Calculated properties

We ran GGA-PBEsol on tungsten as a solute on the (111) face of Rh (space group Fm-3m) (unreconstructed stepped (332) surface, 12.3 Å wide terraces, close-packed B steps with triangular microfacets, one first-layer Rh at the step bottom replaced by W every 8.0 Å along the step) and found that its height relative to the unrelaxed step edge is -2.10 Å, its lateral distance from the unrelaxed step edge (positive towards the lower terrace) is 0.79 Å and its minimum W-Rh distance is 2.57 Å.